{"formula": "wurtzite-derived BeSiN2", "xc": "r2SCAN meta-GGA", "shear modulus G [GPa]": 188, "Young modulus [GPa]": 446}
{"formula": "tetragonal PdAg4Au4", "sg": "I4/mmm", "xc": "r2SCAN meta-GGA", "shear modulus G [GPa]": 35, "Young modulus [GPa]": 96}
{"formula": "olivine-type Mg2SiS4", "xc": "r2SCAN meta-GGA", "shear modulus G [GPa]": 33, "Young modulus [GPa]": 85}
{"formula": "tetragonal AgHg2GaS4", "sg": "I-42m", "xc": "r2SCAN meta-GGA", "shear modulus G [GPa]": 17, "Young modulus [GPa]": 46}
{"formula": "V2Mo2O11", "sg": "R-3m", "xc": "r²SCAN+U", "shear modulus G [GPa]": 29, "Young modulus [GPa]": 75}
{"formula": "monoclinic K2Mg3F8", "sg": "C2/m", "xc": "r2SCAN meta-GGA", "shear modulus G [GPa]": 20, "Young modulus [GPa]": 53}
{"formula": "cubic FePd6Bi", "sg": "Fm-3m", "xc": "r2SCAN meta-GGA", "shear modulus G [GPa]": 57, "Young modulus [GPa]": 153}
{"formula": "orthorhombic V2FeSi", "sg": "Ama2", "xc": "r2SCAN meta-GGA", "shear modulus G [GPa]": 120, "Young modulus [GPa]": 293}
{"formula": "monoclinic YTa3O9", "sg": "P21/m", "xc": "r2SCAN meta-GGA", "shear modulus G [GPa]": 93, "Young modulus [GPa]": 231}
{"formula": "rhombohedral NiRhF6", "sg": "R-3", "xc": "r²SCAN+U", "shear modulus G [GPa]": 34, "Young modulus [GPa]": 82}
{"formula": "Mg6SiO8", "sg": "Fm-3m", "xc": "r²SCAN+rVV10", "shear modulus G [GPa]": 123, "Young modulus [GPa]": 295}
{"formula": "hexagonal ScCu3Ga2", "sg": "P63/mmc", "xc": "r2SCAN meta-GGA", "shear modulus G [GPa]": 55, "Young modulus [GPa]": 143}